First-principles data

optB88-vdW//r²SCAN+rVV10 run on methylated amorphous SiO2 as a model for SiOCH, with 2.8 Si–CH3 nm⁻² and 1.4 OH nm⁻², butylamine adsorbed, supercell area of 1.45 nm² (remark: not checked against measurements; one patch of a glass that a learned potential made; the slab may have a lower form) finished: molecular ΔE_ads (negative for binding) = -1.24 eV